{"compound": "FrMnBr₃", "space_group": "P6₃/mmc, no. 194", "system": "(101̄0) slab, 13.2 Å thick", "method": "r²SCAN", "remark": "not the ground state", "electron affinity [eV]": 2.61}
{"compound": "Ca₄Bi₂Sb", "space_group": "I4̄2d, no. 122", "system": "neutral Sb antisite on the Bi site, 28-atom simulation cell", "method": "MS-PBEl", "density of states within about 0.4 eV of the Fermi level [states/eV per atom]": 0.583}